Formula	Space group	Case	Functional	Density of states within about 0.2 eV of the Fermi energy [states/eV per atom]
Sn2Zn2S3Se	#156	using the Hg2Zn2S3Se cell parameters	WC	0.105